DFT results

Mo (molybdenum), rhenium at a substitutional site, 1 out of 32 by r2SCAN meta-GGA => lattice constant a 3.153 Å, mean distance from the doped site to its 8 nearest neighbours 2.727 Å, change in volume per atom -0.210 %
La2Y2Lu2O9 in P3m1, neutral Cu interstitial, 45-atom cell by GGA-PBE => largest shift of a host atom 0.614 Å
W6Mo in C2/m by GGA-PBEsol => volume 15.6 Å³/atom
orthorhombic nickel germanide in Pnma, No. 62, (100) facet, 8.0 Å slab by GGA-PBEsol => surface energy 2.02 J/m2
bridgmanite (MgSiO3) in Pnma, neutral Si-on-Mg antisite, 40-atom cell by GGA-PBEsol => mean outward shift of the defect site's first shell of neighbours 0.079 Å, largest shift of a host atom 0.171 Å
GaAlS3 in C2/m, Ge substituting for Ga, 25% Ge by GGA-PBE => lattice constant a 15.63 Å, lattice constant b 3.644 Å, lattice constant c 7.156 Å, mean distance from the doped site to its 4 nearest neighbours 2.398 Å, change in volume per atom 1.243 %
HfZrTi2O8 in Pm, neutral Zr-on-Ti antisite (site 1 of 2), 24-atom cell, from the pure elements by GGA-PBE (remark: doubtful: it includes the strain energy of another functional's geometry) => formation energy -0.70 eV
Ti4CS in I-4m2, No. 119, (100) facet, 6.7 Å slab by RPBE => density of states within about 0.2 eV of the Fermi level 0.802 states/eV per atom
ordered Sn0.75Si0.25 in P-4m2, No. 115 by SevenNet-l3i5 (machine-learned potential) => shear modulus (Hill average) 15.43 GPa, Young's modulus (Hill average) 41.30 GPa, energy of mixing from Si and Sn in the Fd-3m structure 110.1 meV/atom
CaSn3Se2S2 in P4/mmm, No. 123 by r2SCAN meta-GGA => volume 25.7 Å³/atom
PdNiGeSi in Pmm2, No. 25 by SevenNet-0 (machine-learned potential) => formation energy -0.34 eV/atom
ordered W0.5Mo0.5Si2 in Cmmm, No. 65, (010) facet, 7.9 Å slab by GGA-PBE => work function 4.42 eV